gaseous [Zn(OiPr)2]2 | PBE0-D3(BJ) | dipole moment: 0.20 D | HOMO energy: -6.96 eV | computed HOMO-LUMO gap: 6.34 eV | zero-point energy: 1030.7 kJ/mol | standard entropy at 298 K: 725 J/(mol K) | harmonic wavenumber of the strongest infrared band: 1196 cm-1
gaseous cyclo[C(CH2)CHCHCHCH] | PBE0-D3(BJ) | dipole moment: 0.60 D | HOMO energy: -6.39 eV | computed HOMO-LUMO gap: 4.45 eV | zero-point energy: 258.3 kJ/mol | standard entropy at 298 K: 292 J/(mol K)
gaseous Ti(CH3N(CH3)NH)I3 | ωB97X-D3(BJ) | dipole moment: 6.57 D
gaseous RhH(acac)I(CO), acac: acetylacetonate | ωB97X-D3(BJ) | dipole moment: 5.63 D
isolated neutral Ti–Ru diatomic system, lowest electronic state found, positive if the Ru end is positive | scalar-relativistic r2SCAN | dipole moment (0.6 Å apart): -1.97 D | dipole moment (0.7 Å apart): -1.76 D | dipole moment (0.8 Å apart): -1.81 D | dipole moment (0.9 Å apart): -2.53 D | dipole moment (1 Å apart): -3.08 D | dipole moment (1.1 Å apart): -3.17 D
gaseous MoO(SiH2ClO)Cl3 | ωB97X-D3(BJ) | dipole moment: 2.94 D
gaseous AlBr2 | PBE0-D3(BJ) | dipole moment: 1.31 D | HOMO energy: -6.55 eV | computed HOMO-LUMO gap: 3.16 eV | zero-point energy: 5.4 kJ/mol | standard entropy at 298 K: 312 J/(mol K) | harmonic wavenumber of the strongest infrared band: 462 cm-1
isolated neutral Cl–Sr diatomic system, lowest electronic state found, positive if the Sr end is positive | scalar-relativistic r2SCAN | dipole moment (1.8 Å apart): 1.67 D | dipole moment (2 Å apart): 2.15 D | dipole moment (2.2 Å apart): 2.83 D
gaseous BF3(thf), name: trifluoro(tetrahydrofuran)boron | ωB97M-V without VV10//ωB97X-D3(BJ) | dipole moment: 6.53 D
an isolated pair of neutral Li and Ag atoms, lowest electronic state found, positive if the Ag end is positive | scalar-relativistic r2SCAN | dipole moment (1.4 Å apart): -3.37 D | dipole moment (1.5 Å apart): -3.43 D | dipole moment (1.6 Å apart): -3.52 D | dipole moment (1.8 Å apart): -3.80 D | dipole moment (2 Å apart): -4.13 D
an isolated pair of neutral Ne and In atoms, lowest electronic state found, positive if the In end is positive | scalar-relativistic r2SCAN | dipole moment (0.2 Å apart): -1.81 D | dipole moment (0.25 Å apart): -2.44 D | dipole moment (0.3 Å apart): -2.99 D | dipole moment (0.35 Å apart): -3.74 D | dipole moment (0.4 Å apart): 0.30 D | dipole moment (0.45 Å apart): 1.11 D
isolated neutral N–Cu diatomic system, lowest electronic state found, positive if the Cu end is positive | scalar-relativistic r2SCAN | dipole moment (1.5 Å apart): 2.86 D
gaseous WH2Cp2 | ωB97X-D3(BJ) | dipole moment: 1.55 D
gaseous Rh(NH2)2Cl(CO) | ωB97X-D3(BJ) | dipole moment: 4.98 D
isolated neutral Rh–Au diatomic system, lowest electronic state found, positive if the Au end is positive | scalar-relativistic r2SCAN | dipole moment (1.5 Å apart): -0.27 D | dipole moment (1.6 Å apart): -0.38 D | dipole moment (1.8 Å apart): -1.01 D | dipole moment (2 Å apart): -1.45 D | dipole moment (2.2 Å apart): -2.04 D | dipole moment (2.4 Å apart): -2.40 D
gaseous Ti(C5Me5)F3 | PBE0-D3(BJ) | dipole moment: 4.54 D | HOMO energy: -6.97 eV | computed HOMO-LUMO gap: 5.48 eV | zero-point energy: 603.6 kJ/mol | standard entropy at 298 K: 558 J/(mol K) | harmonic wavenumber of the strongest infrared band: 710 cm-1
gaseous GaMe3(OH2) | PBE0-D3(BJ) | dipole moment: 2.95 D | HOMO energy: -6.96 eV | computed HOMO-LUMO gap: 6.16 eV | zero-point energy: 344.6 kJ/mol | standard entropy at 298 K: 427 J/(mol K) | harmonic wavenumber of the strongest infrared band: 409 cm-1
gaseous Mo(SiH2Cl)Cl(CO)5 | ωB97X-D3(BJ) | dipole moment: 1.91 D
gaseous SiCl2(PMe3), name: dichloro(trimethylphosphine)silicon | ωB97M-V without VV10//ωB97X-D3(BJ) | dipole moment: 6.57 D
gaseous AsMe2Et | PBE0-D3(BJ) | dipole moment: 1.00 D | HOMO energy: -6.48 eV | computed HOMO-LUMO gap: 6.33 eV | zero-point energy: 366.1 kJ/mol | standard entropy at 298 K: 379 J/(mol K) | harmonic wavenumber of the strongest infrared band: 3043 cm-1
gaseous SiF(OSiH3)3 | ωB97X-D3(BJ) | dipole moment: 2.32 D
gaseous cyclo[OSiH2OSiH2OSiH2OSiH2] | ωB97X-D3(BJ) | dipole moment: 0.00 D
gaseous Ti((CH3)3CNH)Br3 | ωB97X-D3(BJ) | dipole moment: 4.27 D
gaseous Sb(NH2)3 | PBE0-D3(BJ) | dipole moment: 0.88 D | HOMO energy: -6.65 eV | computed HOMO-LUMO gap: 6.13 eV | zero-point energy: 200.8 kJ/mol | standard entropy at 298 K: 347 J/(mol K) | harmonic wavenumber of the strongest infrared band: 469 cm-1
gaseous Al(CH3CH(CH2)CH3)2(N(CH3)2) | PBE0-D3(BJ) | dipole moment: 0.28 D | HOMO energy: -6.12 eV | computed HOMO-LUMO gap: 5.82 eV | zero-point energy: 853.2 kJ/mol | standard entropy at 298 K: 553 J/(mol K)
gaseous SeMe(iPr), name: isopropyl(methyl)selenium | ωB97M-V without VV10//ωB97X-D3(BJ) | dipole moment: 1.50 D
gaseous GeMe4, name: tetramethylgermane | ωB97M-V without VV10//ωB97X-D3(BJ) | dipole moment: 0.00 D
gaseous AlCl2(NSi2H6), NSi2H6: disilylamido | PBE0-D3(BJ) | dipole moment: 1.00 D | HOMO energy: -8.14 eV | computed HOMO-LUMO gap: 6.86 eV | zero-point energy: 158.8 kJ/mol | standard entropy at 298 K: 427 J/(mol K) | harmonic wavenumber of the strongest infrared band: 922 cm-1
gaseous FeBr(CO)2, name: bromodicarbonyliron | ωB97M-V without VV10//ωB97X-D3(BJ) (remark: a ground state's spin is unsure) | dipole moment: 4.41 D
gaseous InMe2(SiH3), name: dimethyl(silyl)indium | ωB97M-V without VV10//ωB97X-D3(BJ) | dipole moment: 0.94 D
isolated neutral Li–Ni diatomic system, lowest electronic state found, positive if the Ni end is positive | scalar-relativistic r2SCAN | dipole moment (0.07 Å apart): -0.56 D | dipole moment (0.1 Å apart): -0.73 D | dipole moment (0.125 Å apart): -0.77 D | dipole moment (0.15 Å apart): -0.79 D | dipole moment (0.2 Å apart): -0.86 D | dipole moment (0.25 Å apart): -0.99 D
isolated neutral He–Cs diatomic system, lowest electronic state found, positive if the Cs end is positive | scalar-relativistic r2SCAN | dipole moment (0.35 Å apart): 1.76 D | dipole moment (0.4 Å apart): 2.23 D | dipole moment (0.45 Å apart): 2.45 D | dipole moment (0.5 Å apart): 1.47 D | dipole moment (0.6 Å apart): -0.90 D | dipole moment (0.7 Å apart): 0.28 D